DFT results

CdHg2STe2 [C222] was studied in SOGGA, where its density of states within about 0.2 eV of the Fermi level equals 0.029 states/eV per atom.

HfWS2Te2 [P3m1] was studied in rVV10, where its density of states within about 0.2 eV of the Fermi level equals 0.395 states/eV per atom.

Eu2PdCuP2 [P-6m2] was studied in r²SCAN, where its density of states within about 0.2 eV of the Fermi level equals 2.021 states/eV per atom, its spin polarisation near the Fermi level equals 94.73 %, its shear modulus (Hill average) equals 48.08 GPa, its Young's modulus (Hill average) equals 121.2 GPa, its elastic constant C11 equals 176.8 GPa and its elastic constant C12 equals 68.12 GPa.

Mg2B [P-3m1] was studied in r²SCAN, where its density of states within about 0.2 eV of the Fermi level equals 0.278 states/eV per atom, its Drude plasma energy (mean over directions) equals 5.983 eV, its Drude plasma energy (in the basal plane) equals 6.320 eV, its Drude plasma energy (along c) equals 5.245 eV, its resistivity times mean free path, ρλ (mean over directions) equals 13.13 10⁻¹⁶ Ω m² and its resistivity times mean free path, ρλ (in the basal plane) equals 11.95 10⁻¹⁶ Ω m².

PdSnTe2 [R-3m] was studied in GGA-PBEsol, where its density of states within about 0.2 eV of the Fermi level equals 0.539 states/eV per atom, its mean Fermi velocity equals 8.482 10⁵ m/s, its shear modulus (Hill average) equals 31.13 GPa, its Young's modulus (Hill average) equals 81.94 GPa, its elastic constant C11 equals 116.8 GPa and its elastic constant C12 equals 47.86 GPa.

Within BLYP, TiCu2Sb [P4/mmm] is found to have a density of states within about 0.2 eV of the Fermi level of 0.539 states/eV per atom and a mean Fermi velocity of 3.916 10⁵ m/s.

BaNiSe3 [P63/mmc] was studied in TASK, where its density of states within about 0.2 eV of the Fermi level equals 0.607 states/eV per atom.

Within GGA-PBEsol, NbAl [Cmcm] is found to have a density of states within about 0.2 eV of the Fermi level of 0.353 states/eV per atom, a mean Fermi velocity of 4.588 10⁵ m/s, a Drude plasma energy (mean over directions) of 3.723 eV and a resistivity times mean free path, ρλ (mean over directions) of 19.12 10⁻¹⁶ Ω m².

Within GGA-PBEsol, Ca2HfTaN4 [P2/m] is found to have a density of states within about 0.2 eV of the Fermi level of 0.185 states/eV per atom, a shear modulus (Hill average) of 150.1 GPa, a Young's modulus (Hill average) of 359.0 GPa, a Poisson's ratio (Hill average) of 0.196, a longitudinal speed of sound in a polycrystal of 6.868 km/s and a transverse speed of sound in a polycrystal of 4.223 km/s.

Within vdW-DF-cx, W2GaC [R3m] ((0001) in-plane biaxial strain of +2.4%, no out-of-plane cell relaxation) is found to have a density of states within about 0.2 eV of the Fermi level of 0.624 states/eV per atom and a mean Fermi velocity of 4.799 10⁵ m/s.

Ta2FeCoCu4 [Cmmm] was studied in r²SCAN, where its density of states within about 0.2 eV of the Fermi level equals 0.439 states/eV per atom.

Within GGA-PBEsol, In4GaNSb4 [R3m] is found to have a density of states within about 0.2 eV of the Fermi level of 0.207 states/eV per atom, a shear modulus (Hill average) of 14.32 GPa, a Young's modulus (Hill average) of 39.06 GPa, an elastic constant C11 of 60.90 GPa, an elastic constant C12 of 42.71 GPa and an elastic constant C13 of 32.78 GPa.

Within r²SCAN-L, PtPdAl2 [Fm-3m] is found to have a density of states within about 0.2 eV of the Fermi level of 0.323 states/eV per atom and a mean Fermi velocity of 9.933 10⁵ m/s.

Mo3PtGeSi3 [P4mm] was studied in AM05, where its density of states within about 0.2 eV of the Fermi level equals 0.723 states/eV per atom.

NiAuIn [Imma] was studied in r²SCAN+rVV10, where its density of states within about 0.2 eV of the Fermi level equals 0.453 states/eV per atom.

Sr2YScPt4Zn2 [C222] was studied in GGA-PBEsol, where its density of states within about 0.2 eV of the Fermi level equals 0.477 states/eV per atom.